According to SevenNet-0 (machine-learned potential), a neutral Ga vacancy in In2GaAlN4 (I-4) (32-atom cell, from the pure elements) has a defect formation energy of 7.52 eV.
At the DFT-PBE level, MnP-type PdGe(001) surface (6.3 Å slab) shows a work function of 4.36 eV.
According to DFT-PBEsol, Sn substituting for In in Hf3InN4 (Pm-3m) (1 in 4) has a lattice constant a of 4.556 Å, a mean distance from the doped site to its 6 nearest neighbours of 2.325 Å and a change in volume per atom of 0.600 %.
According to r²SCAN+rVV10, Tl2CdSnTe4(100) surface (I-42m) (8.7 Å slab) has an ionization energy of 5.68 eV.